{"compound": "L10 CoNi", "method": "SevenNet-0 (machine-learned potential)", "volume per atom [A^3/atom]": 10.8}
{"compound": "NbMo₂ReS₈", "space_group": "P6̄m2", "system": "biaxially strained by -2.25% in the (0001) plane, cell otherwise fixed", "method": "PBE+D3(BJ)", "mean density of states in a window of roughly ±0.4 eV centred on EF [states/eV per atom]": 0.407, "maximum spin magnetic moment on a single atom [Bohr magnetons]": 0.001, "elastic strain energy [meV/atom]": 13.54, "⟨σ∥⟩ (tension positive) [GPa]": -4.977}
{"compound": "InGaAl₂O₆", "space_group": "R3", "system": "biaxial ε∥ = +1.2%, (0001) plane", "method": "MACE-MPA-0 (machine-learned potential)", "elastic strain energy [meV/atom]": 3.900, "⟨σ∥⟩ (tension positive) [GPa]": 5.032}
{"compound": "GaB₅N₃P₃", "space_group": "P3m1", "system": "at 4.5 GPa", "method": "r²SCAN+rVV10", "lattice parameter along the a axis [angstrom]": 2.761, "lattice parameter c [angstrom]": 17.24, "calculated density [g/cm3]": 3.776, "mean nearest-neighbor separation [angstrom]": 1.733}